compound	case	theory	remark	result
HCl adsorbed on Cl-precovered Ru(0001) with 5.9 Cl atoms per nm²	1.02 nm² of surface per periodic cell	RPBE//rev-vdW-DF2	the same calculation in rev-vdW-DF2 missed its lab check on clean surfaces	adsorption energy (negative if bound) 0.02 eV
hexafluoroacetylacetone (enol) adsorbed on Si(100)-(2×1), with one F on each dimer atom	molecular adsorbate, areal density 0.85 nm⁻²	r2SCAN+rVV10	not checked against measurements; at best metastable, as a reacted form is lower in r2SCAN+rVV10	adsorption energy (negative if bound) -0.59 eV
AlEt3 adsorbed on hydroxylated bixbyite In2O3(111), with 3.4 bridging OH per nm²	molecular adsorbate, areal density 0.56 nm⁻²	r2SCAN+rVV10	not checked against measurements; counts from the monomer, though the vapour can be largely dimers; at best metastable, as a reacted form is lower in r2SCAN+rVV10	adsorption energy (negative if bound) -2.29 eV
atomic Cl adsorbed on Ru/Si-terminated CsCl-type RuSi(110) precovered with 2.1 tmm per nm²	0.97 nm² cell, tmm: trimethylenemethane	r2SCAN+rVV10//rev-vdW-DF2	the same calculation in rev-vdW-DF2 missed its lab check on clean surfaces	adsorption energy (negative if bound) -3.30 eV; change in adsorption energy from the clean surface (positive if weaker) -0.24 eV
PH₃ on monoclinic ZrO₂(001) after fluorination to 7.5 bridging F per square nanometre	molecular adsorbate, areal density 0.93 nm⁻²	HSE06-D3//r2SCAN+rVV10	not checked against measurements	adsorption energy (negative if bound) -0.88 eV
HI* on RuAl(100) (Al-terminated) with 5.6 I per nm² pre-adsorbed	1.07 nm² of surface per periodic cell	r2SCAN+rVV10//rev-vdW-DF2	the same calculation in rev-vdW-DF2 missed its lab check on clean surfaces; an adsorbed state may be short-lived	adsorption energy (negative if bound) -0.52 eV
Mo(CO)₆ on free-standing monolayer MoS₂ with 1/16 of the top-layer S atoms removed	molecular adsorbate, areal density 0.72 nm⁻²	HSE06-D3//r2SCAN+rVV10	not checked against measurements; at best metastable, as a reacted form is lower in r2SCAN+rVV10	adsorption energy (negative if bound) -0.69 eV
SiH4 adsorbed on Si-terminated TaSi2(10-12) precovered with 3.9 N(CH3)2 per nm²	1.53 nm² cell	RPBE//rev-vdW-DF2	the same calculation in rev-vdW-DF2 missed its lab check on clean surfaces; the layer rearranges into a higher form than its reference, and a lower one may exist	adsorption energy (negative if bound) 0.58 eV
AlEt3 adsorbed on hydroxylated β-Ga2O3(010), with 5.8 terminal OH and 5.8 bridging OH per nm²	molecular adsorbate, areal density 0.73 nm⁻²	rev-vdW-DF2//r2SCAN+rVV10	not checked against measurements; counts from the monomer, though the vapour can be largely dimers	adsorption energy (negative if bound) -1.53 eV
Ir(acac)3 adsorbed on Ir(211) precovered with 1.1 acac per nm²	1.82 nm² cell, acac: acetylacetonate	RPBE//rev-vdW-DF2	the same calculation in rev-vdW-DF2 missed its lab check on clean surfaces	adsorption energy (negative if bound) 1.03 eV; change in adsorption energy from the clean surface (positive if weaker) 1.37 eV
O2 adsorbed on fluorinated α-Al2O3(1-102), with 8.2 terminal F and 8.2 bridging F per nm²	coverage 0.82 per nm², intact	r2SCAN+rVV10	not checked against measurements; the surface is metastable, as it has a lower form	adsorption energy (negative if bound) -0.14 eV
CO/a-HfO₂, clean amorphous surface	molecular adsorbate, areal density 0.84 nm⁻²	HSE06-D3//r2SCAN+rVV10	not checked against measurements; one small patch, and a learned potential made the glass	adsorption energy (negative if bound) -0.75 eV
O3 adsorbed on Rh(111) precovered with 9.9 CO per nm²	1.01 nm² cell	RPBE//rev-vdW-DF2	the same calculation in rev-vdW-DF2 missed its lab check on clean surfaces; it may split as it lands	adsorption energy (negative if bound) -0.68 eV
AlH(CH₃)₂ on the Al/Ni-terminated NiAl(110) surface at an initial Ni adatom coverage of 22.4 nm⁻²	0.94 nm² of surface per periodic cell	r2SCAN+rVV10//rev-vdW-DF2	the same calculation in rev-vdW-DF2 missed its lab check on clean surfaces; the surface itself rearranges; may include the slab's own magnetism; the program warned about an electronic state; the layer rearranges into a higher form than its reference, and a lower one may exist; an adsorbed state may be short-lived; it may split as it lands	adsorption energy (negative if bound) -3.09 eV; change in adsorption energy from the clean surface (positive if weaker) -1.01 eV
CH3CH2I adsorbed on Mo(110) precovered with 1.1 PhMe per nm²	1.75 nm² cell	optB88-vdW//rev-vdW-DF2	the same calculation in rev-vdW-DF2 missed its lab check on clean surfaces	adsorption energy (negative if bound) -1.33 eV
TMGa precursor adsorbed on a bare (110)-oriented GaP substrate	molecular adsorbate, areal density 0.80 nm⁻²	HSE06-D3//r2SCAN+rVV10	the same calculation in r2SCAN+rVV10 missed its lab check; at best metastable, as a reacted form is lower in r2SCAN+rVV10	adsorption energy (negative if bound) -1.26 eV
HF adsorbed at 21.2 F nm⁻² precoverage on the Al-terminated γ-TiAl(110) surface	1.37 nm² of surface per periodic cell	RPBE//rev-vdW-DF2	the same calculation in rev-vdW-DF2 missed its lab check on clean surfaces; the surface itself rearranges; an adsorbed state may be short-lived; the layer has a lower arrangement that the search missed; may include a further rebuilding of the surface; the layer is metastable	adsorption energy (negative if bound) -0.20 eV
Ni(EtCp)2 adsorbed on Al-terminated Ni2Al3(10-11)	-	rev-vdW-DF2	this method missed its lab check	adsorption energy (negative if bound) -2.09 eV; formation energy (against Ni(s), CH4(g) and H2(g)) 13.03 eV
GaMe3 adsorbed on GaN(10-10), with one OH on each top Ga and one H on each top N	molecular adsorbate, areal density 1.01 nm⁻²	rev-vdW-DF2//r2SCAN+rVV10	not checked against measurements	adsorption energy (negative if bound) -0.80 eV
octafluorocyclobutane adsorbed on fluorinated wurtzite ZnO(10-10), with 11.9 F per nm²	molecular adsorbate, areal density 0.75 nm⁻²	rev-vdW-DF2//r2SCAN+rVV10	not checked against measurements; the surface is metastable, as it has a lower form	adsorption energy (negative if bound) -0.33 eV
Co(Me-amd)2 adsorbed on Si-terminated CoSi2(111) precovered with 6.1 Co per nm²	1.49 nm² cell, Me-amd: N,N'-dimethylacetamidinate	rev-vdW-DF2	this method missed its lab check on clean surfaces	adsorption energy (negative if bound) -4.16 eV
Ta(NtBu)(NEt2)3 adsorbed on bare AlN(10-10)	molecular adsorbate, areal density 0.59 nm⁻²	ωB97M-V//r2SCAN+rVV10	not checked against measurements; partly dissociated, with a bond stretched by over 18%	adsorption energy (negative if bound) -5.02 eV
SiH₃CH₃ on Ni/Si-terminated NiSi(111) with preadsorbed Cp (1.9 nm⁻²)	1.54 nm² of surface per periodic cell	optB88-vdW//rev-vdW-DF2	the same calculation in rev-vdW-DF2 missed its lab check on clean surfaces; an adsorbed state may be short-lived	adsorption energy (negative if bound) -0.52 eV
GaAs(110) with one OH on each top Ga and one H on each top As, with adsorbed CH₄	molecular adsorbate, areal density 0.74 nm⁻²	RPBE-D3//r2SCAN+rVV10	not checked against measurements; the surface is metastable, as it has a lower form	adsorption energy (negative if bound) -0.16 eV
Al(C₂H₅)₃/RhAl(110) adsorption system (Al/Rh-terminated, 15.8 Al/nm² preadsorbed)	1.01 nm² of surface per periodic cell	RPBE//rev-vdW-DF2	the same calculation in rev-vdW-DF2 missed its lab check on clean surfaces; the surface itself rearranges	adsorption energy (negative if bound) -0.15 eV; change in adsorption energy from the clean surface (positive if weaker) 0.01 eV
Al(Me-amd)(C2H5)2 adsorbed on Al/Cu-terminated θ-CuAl2(101)	Me-amd: N,N'-dimethylacetamidinate	r2SCAN+rVV10//rev-vdW-DF2	the same calculation in rev-vdW-DF2 missed its lab check	adsorption energy (negative if bound) -1.70 eV; formation energy (against Al(s), CH4(g), NH3(g) and H2(g)) 5.31 eV
atomic I on tetragonal-phase WSi₂(112), Si termination, precovered by 6.4 I per nm²	1.24 nm² of surface per periodic cell	optB88-vdW//rev-vdW-DF2	the same calculation in rev-vdW-DF2 missed its lab check on clean surfaces; the surface itself rearranges	adsorption energy (negative if bound) -2.11 eV; change in adsorption energy from the clean surface (positive if weaker) 0.64 eV
EtOH adsorbed on bare rutile GeO2(110)	molecular adsorbate, areal density 0.93 nm⁻²	rev-vdW-DF2//r2SCAN+rVV10	depends on the slab's thickness	adsorption energy (negative if bound) -1.60 eV
aniline adsorbed on clean ZrN(100)	molecular adsorbate, areal density 0.73 nm⁻²	rev-vdW-DF2	the same calculation in r2SCAN+rVV10 missed its lab check	adsorption energy (negative if bound) -1.45 eV
surface-bound PH₃ on (101̄1)-oriented hexagonal MoSi₂ with silicon termination	-	rev-vdW-DF2	this method missed its lab check	adsorption energy (negative if bound) -1.01 eV
Sc(Me-amd)Cp2 adsorbed on Al/Sc-terminated Al3Sc(111) precovered with 3.4 C2H5 per nm²	2.03 nm² cell, Me-amd: N,N'-dimethylacetamidinate	optB88-vdW//rev-vdW-DF2	the same calculation in rev-vdW-DF2 missed its lab check on clean surfaces	adsorption energy (negative if bound) -1.08 eV
SiH3Cl adsorbed on Si-terminated PtSi(011) (axes b < a < c) precovered with 3.8 CH3 per nm²	1.58 nm² cell	RPBE//rev-vdW-DF2	the same calculation in rev-vdW-DF2 missed its lab check on clean surfaces	adsorption energy (negative if bound) 0.22 eV; change in adsorption energy from the clean surface (positive if weaker) 0.03 eV